Calculated properties

| crystal | symmetry | case | method | remark | result | observed |
|---|---|---|---|---|---|---|
| BaMg2Au | R3m | (11-20) surface, 7.2 Å film | HSE06 | - | electron work function 2.48 eV | - |
| Au<sub>3</sub>Pd<sub>4</sub> | Immm | (010) surface plane, film thickness 3.9 Å | HSE06 | - | DOS within ~0.2 eV of E<sub>F</sub> 0.536 states/eV per atom | - |
| Ti<sub>2</sub>Bi<sub>2</sub>O<sub>7</sub> | C2/m | - | PBEsol | without LO-TO splitting | ω<sub>max</sub>(Γ) 827 cm^-1 | - |
| Y2FeC2 | C2/m | neutral C vacancy (next to 2 Fe), 30-atom cell | r2SCAN | - | highest spin magnetic moment among all atomic sites 2.454 Bohr magnetons | - |
| Zr<sub>3</sub>MoO<sub>8</sub> | C222 | - | r2SCAN | - | cell volume per atom 14.0 A^3/atom | - |
| NbTaAsP | Cm | - | PET-MAD-S 1.6 (machine-learned potential) | - | aggregate shear-wave velocity V<sub>S</sub> 3.241 km s⁻¹; Debye temperature from elastic constants 419.4 K | - |
| AlGa<sub>2</sub>Hf<sub>2</sub> | Fdd2 | (100) surface plane, film thickness 4.7 Å | BLYP | doubtful: it includes the strain energy of another functional's geometry | surface energy σ 1.11 J/m^2 | - |
| AuAgPt<sub>3</sub> | Cm | - | r2SCAN | - | calculated energy gap 0.00 eV | - |
| half-Heusler PdZrGe | - | palladium-site nickel, 1 in every 16 substituted | r2SCAN | - | lattice constant a 6.117 Å; average bond length at the dopant site (8 nearest neighbors) 2.577 Å; volume change per atom -0.783 % | - |
| Zn<sub>5</sub>Co<sub>2</sub>La | Immm | (010) surface plane, film thickness 7.2 Å | SevenNet-l3i5 (machine-learned potential) | - | surface energy σ 0.95 J/m^2 | - |
| WTa<sub>2</sub>Ge<sub>3</sub>Si<sub>3</sub> | C2 | neutral tantalum vacancy, 27-site supercell, all Δμ = 0 relative to the elemental phases | HSE06 | doubtful: it includes the strain energy of another functional's geometry | E<sub>f</sub> 2.76 eV | - |
| AlSrBa<sub>2</sub>O | P4/mmm | - | PBEsol+D3 | doubtful: the cell and its end members may not have kept one structure | alloy formation enthalpy from the Pm-3m parent compounds Ba<sub>3</sub>AlO and Sr<sub>3</sub>AlO 0.644 meV atom⁻¹ | - |
| chalcopyrite AgInS2 | I-42d | - | r2SCAN | - | lattice constant a 5.899 Å; c-axis lattice parameter 11.32 Å | a = 5.828, c = 11.19 Å (chalcopyrite, L.T., 298 K) |
| Zn<sub>4</sub>PdPt | C2/m | (100) surface plane, film thickness 12.2 Å | r2SCAN | doubtful | electron work function 3.93 eV | - |
| Ga<sub>2</sub>Sc<sub>5</sub>Si | Fmmm | - | OFR2 | - | DOS within ~0.4 eV of E<sub>F</sub> 1.069 states/eV per atom | - |
| Ca2Sb2O2Se3 | C2/m | - | PBEsol | - | strong-absorption edge at α = 10 × 10⁴ cm⁻¹ 1.262 eV; reflectance R at λ = 589 nm 47.98 %; real part of the complex refractive index at 589 nm 3.967; extinction coefficient at 589 nm 2.415; real part of the complex refractive index at 193 nm 1.648; extinction coefficient at 193 nm 1.900 | - |
| Cu<sub>4</sub>AgCa<sub>2</sub>As<sub>3</sub> | P-4m2 | neutral copper-on-arsenic antisite (4-fold site), supercell size: 30 atoms | AM05 | - | DOS within ~0.4 eV of E<sub>F</sub> 0.301 states/eV per atom | - |
| chalcopyrite MgSiP<sub>2</sub> | - | magnesium-site tin, 1 in every 10 substituted | HSE06 | doubtful: it includes the strain energy of another functional's geometry | substitution energy E<sub>sub</sub> 3.08 eV | - |
| Al<sub>3</sub>Ga<sub>2</sub>PSb<sub>2</sub>As<sub>2</sub> | C2 | - | HSE06 | - | cell volume per atom 24.6 A^3/atom | - |
| InAl5As6 | Pm | - | PBEsol | doubtful | electron band mass 0.32 m_0 | - |
| AlAg | P2<sub>1</sub>/m | (001) surface plane, film thickness 19.9 Å | r2SCAN | - | DOS within ~0.2 eV of E<sub>F</sub> 0.242 states/eV per atom | - |
| GaRhPu | P31m | neutral rhodium vacancy (next to 3 Ga and 6 Pu), supercell size: 27 atoms | PBEsol | not the ground state | DOS within ~0.4 eV of E<sub>F</sub> 2.207 states/eV per atom; spin polarization near E<sub>F</sub> 69.66 %; net μ<sub>spin</sub> per cell 46.33 Bohr magnetons; highest spin magnetic moment among all atomic sites 4.738 Bohr magnetons | - |
| SrLa2RuO6 | R-3 | neutral La vacancy, 30-atom cell | HSE06 | - | calculated max. energy gap near E<sub>F</sub> 2.321 eV; calculated E<sub>LUMO</sub> − E<sub>HOMO</sub> 2.321 eV; net μ<sub>spin</sub> per cell 9 Bohr magnetons; highest spin magnetic moment among all atomic sites 1.869 Bohr magnetons | - |
| Pb<sub>2</sub>MgS<sub>2</sub>Se | P3m1 | - | r2SCAN | - | electron band mass 0.29 m_0 | - |